Simulation summary

Task: estimate the r2SCAN on HSE06 geometries result for the (Ga_As + Si_As) complex in zinc blende GaAs (space group #216) (charge +1, spin 1, about Cs symmetry, nucleus: As with 4 Ga at 2.45 to 2.48 Å, 3.88 Å from the atom with the most spin, mean of 2 alike) (remark: the ground state is unsure; the isotropic part lacks core polarization; in a test radical the isotropic part was over 25% off the all-electron value).
Answer: ⁷⁵As isotropic hyperfine coupling constant a_iso 15.8 MHz and axial component T of the As-75 hyperfine tensor (A∥ = a_iso + 2T) 7.50 MHz